Calculated properties

ordered Bi2Te1.5Se1.5 [R3m] was studied in r2SCAN with spin–orbit coupling (remark: The undoped crystal's own electrons and holes change the coefficient by 10 μV/K or more up to 10¹⁹ per cm³ at 300 K, up to 10²⁰ at 600 K and up to 10²⁰ at 900 K, and the second set's often at heavier doping and lower temperature too. Those values hang on the gap, and on giving electrons and holes the same relaxation time. r2SCAN usually makes a gap too narrow. HSE06 gives these bands a gap of 0.17 eV), where its intrinsic Seebeck coefficient at 300 K equals 62 μV/K, its intrinsic Seebeck coefficient at 600 K equals 29 μV/K and its intrinsic Seebeck coefficient at 900 K equals -2 μV/K.
A vanadium-for-thorium substitution in ordered K1.5Na0.5ThO3 [C2/c] (4e site at (0, 0.25, 0.25), most favorable growth conditions for the defect) was studied in r2SCAN with HSE06 band edges, where its defect formation energy ΔHD,q (q = +1, EF = EV) equals 0.01 eV, its defect formation energy ΔHD,q (q = 0, EF = EV) equals 2.68 eV, its defect formation energy ΔHD,q (q = -1, EF = EV) equals 6.26 eV and its defect formation energy ΔHD,q (q = -2, EF = EV) equals 10.76 eV.
ScPtGa2 [Cmcm] was studied in r²SCAN, where its zz component of the Pt electric-field-gradient tensor in its principal axis system equals 13.0 ×10²¹ V/m² and its (Vxx − Vyy)/Vzz at the Pt site equals 0.08.
HfRuPtGa [I-4m2] was studied in r²SCAN, where its zz component of the Pt electric-field-gradient tensor in its principal axis system equals 14.2 ×10²¹ V/m² and its (Vxx − Vyy)/Vzz at the Pt site equals 0.00.
Within r²SCAN, CaLa2Ru [R3m] is found to have a magnetization M of 0.03 Bohr magnetons per atom.
Within r²SCAN, BaAlF6 [R-3m] is found to have a reflectance at a wavelength of 450 nm of 3 %, a reflectance at a wavelength of 633 nm of 2 % and a reflectance at a wavelength of 650 nm of 3 %.
Within r2SCAN+rVV10, 1L MoTe2 on a WSi2(110) electrode is found to have a vacuum level shift on adding the 2D layer of -0.224 eV.
Within r2SCAN+rVV10 shifted to the HSE06 gap, C18H8B2N4S4 [P-1] is found to have a RI at 589 nm of 1.84.
Sr2Bi2Se5 [P-3m1] was studied in r2SCAN+rVV10 and r2SCAN, where its hole polaron effective mass equals 0.99 m_e.
Within r2SCAN with HSE06 band edges, a vanadium antisite on the yttrium site in yttrium orthovanadate (YVO4) [Cmcm] is found to have a transition level ε(+/2+) measured from the VBM of 1.74 eV, a transition level ε(+/2+) measured down from the CBM of 3.13 eV, a transition level ε(0/+) measured from the VBM of 2.75 eV, a donor ionization energy (0/+) of 2.13 eV, an acceptor ionization energy (-/0) of 3.83 eV and a transition level ε(-/0) measured down from the CBM of 1.05 eV.
Within r²SCAN, ZrSnO4 [C2/c] is found to have an electron effective mass including polaronic renormalisation of 1.1 m_e.
Within r2SCAN with HSE06 band edges, a Sr contact to InGaP2(110) (remark: this method failed a lab check: a barrier's change between two contacts on one III–V crystal; this method failed a lab check: a barrier's change between two nitrides or other such compounds on Si or Ge) is found to have an n-type Schottky barrier of 0.65 eV.
SrWON2 [P1] was studied in HSE06 with spin–orbit coupling, where its undoped Seebeck coefficient along the best-conducting direction at 600 K equals -462 μV/K, its Seebeck coeff. (intrinsic, 2nd most conductive direction, 600 K) equals -904 μV/K and its Seebeck coefficient α without doping (third most conductive axis, T = 600 K) equals 1236 μV/K.
Within HSE06, H vacancy in BaZn3V2O8(OH)2 [R-3m] (remark: further charges may be stable; By its imaginary polar vibration the perfect crystal would distort at 0 K, and these numbers are for the undistorted form) is found to have a transition level ε(-/2+) measured from the VBM of 1.14 eV and a transition level ε(-/2+) measured down from the CBM of 3.52 eV.
Within r2SCAN with spin–orbit coupling, FePt5Sb [P4/mmm] is found to have a mL(Fe) with spins along the c direction of 0.072 Bohr magnetons and a m_orb(Fe) for M ∥ a of 0.064 Bohr magnetons.
Within r²SCAN, the 193Ir Mössbauer spectrum of V6IrGa [Amm2] is found to have a quadrupolar splitting for Ir of -1.54 mm/s, a zz component of the Ir electric-field-gradient tensor in its principal axis system of -9.94 ×10²¹ V/m² and a (Vxx − Vyy)/Vzz at the Ir site of 0.16.
Within r2SCAN with HSE06 band edges, a cobalt-for-hafnium substitution in CaHfTi2O7 [P-1] (2i site, fractional coordinates 0.5, 0.76, 0.97, growth regime where this defect forms most readily) (remark: further charges may be stable) is found to have a defect formation energy ΔHD,q (q = +3, EF = EV) of -1.87 eV, a defect formation energy ΔHD,q (q = +2, EF = EV) of -0.72 eV, a defect formation energy ΔHD,q (q = +1, EF = EV) of 1.08 eV, a defect formation energy ΔHD,q (q = 0, EF = EV) of 2.28 eV, a defect formation energy ΔHD,q (q = -1, EF = EV) of 3.85 eV and a defect formation energy ΔHD,q (q = -2, EF = EV) of 6.06 eV.
Ge2Sb2Se5 [P-3m1] was studied in r2SCAN with spin–orbit coupling (remark: The undoped crystal's own electrons and holes change the coefficient by 10 μV/K or more up to 10²⁰ per cm³ at 300 K, up to 10²⁰ at 600 K and up to 10²⁰ at 900 K, and the second set's often at heavier doping and lower temperature too. Those values, of which some even have their sign reversed, hang on the overlap, and on giving electrons and holes the same relaxation time. r2SCAN can close a real gap. HSE06 gives these bands no gap), where its S (undoped, τ ∝ 1/DOS, 300 K) equals -3 μV/K.
ZnMn2GeO6 [R3] was studied in r2SCAN with spin–orbit coupling, where its magnetocrystalline anisotropy energy per unit volume equals 0.088 MJ/m³ and its E_MAE equals 0.028 meV per magnetic atom.
Within r²SCAN, Ba4GeO [C2/c] is found to have a magnetization M of 0.00 Bohr magnetons per atom.
Within r2SCAN+rVV10, 1L-Bi2Te2S/1L-MoSe2 is found to have an interfacial dipole step ΔV of 0.001 eV.
CuNiP2O7 [C2] was studied in r2SCAN+U, where its vibrational free energy at 600 K equals -9 meV atom⁻¹.
Within HSE06, the complex formed by a nitrogen-for-oxygen substitution and a strontium-for-lanthanum substitution in rhombohedral lanthanum aluminum oxide [R-3c] (remark: N_O–Sr_La(+6) may not be converged; shallow levels aren't counted) is found to have a maximum stable defect charge q of 6 e.
Within r²SCAN, the neutral palladium vacancy in SrPdSi3 [I4mm] (Pd-rich chemical potentials) (remark: ends as Si on Pd's site beside a vacancy of Si) is found to have a formation energy E_f of 2.47 eV.